First-principles data

Formula	Space group	System	Theory	Substitution energy [eV]
hexagonal NbWAlC	P6_3mc	Pb(Al), site fraction 1/8	MACE-MPA-0 (machine-learned potential)	1.5